{"compound": "In5BiSb3As", "space_group": "R3m, rhombohedral", "method": "r²SCAN+rVV10", "V/N [Å³ per atom]": 33.9}
{"compound": "Ni2Bi", "space_group": "C2/m", "method": "r²SCAN+rVV10", "V/N [Å³ per atom]": 17.1}
{"compound": "Ir2Si3", "space_group": "P63/mmc, hexagonal", "method": "DFT (r2SCAN)", "formation energy per atom [eV/atom]": -0.57}
{"compound": "Ti3Ag2Ge3", "space_group": "P1, triclinic", "method": "DFT (r2SCAN)", "mass density [g/cm^3]": 7.15}